Calculated properties

With DFT-PBEsol, we obtain for a (10-11)-oriented Ni2AuIn4 surface (space group R-3m) (film 10.7 angstroms in thickness) a surface formation energy of 0.9 J/m2.
Calculations on Ta2Mo2WCrN6 (space group Cm) with MS-B86bl (remark: doubtful: it includes the strain energy of another functional's geometry) yield a mixing energy relative to Ta2Mo3CrN6 and Ta2W3CrN6 in the C2/m structure of 0.668 meV per atom.
With DFT-r2SCAN, we obtain for O_Br in B1 rubidium bromide (site fraction 1/16) a substitution energy of 3.5 eV.
Calculations on an isolated sheet of ScGeBiTe4 (space group R3m) (1L) with DFT-HSE06 (remark: doubtful) yield an EA of 4.9 eV.
Calculations on the (11-20) surface of SrHSBr (space group P63mc) (7.0 Å film) with DFT-r2SCAN yield an EA of 1.7 eV.
Calculations on the (001) surface of VMo4 (space group C2/m) (10.7 Å film) with HSE03 yield a work function φ of 3.9 eV.
With DFT-HSE06, we obtain for a (11-20)-oriented Li2MgZnN2 surface (space group R3m) (film 5.2 angstroms in thickness) an ionization potential (IP) of 4.4 eV.
With DFT-PBEsol, we obtain for the (010) surface of BiIn3Se6 (space group P21/m) (4.1 Å film) an EA of 4.2 eV.